DFT results

crystal & symmetry & theory & remark & energy of mixing from ScOI and ScOBr in the C2/m structure [meV/atom] \\
\hline
Sc$_{4}$O$_{4}$I$_{3}$Br & Cm & rVV10 & doubtful: the cell and its end members may not have kept one structure & -5.500 \\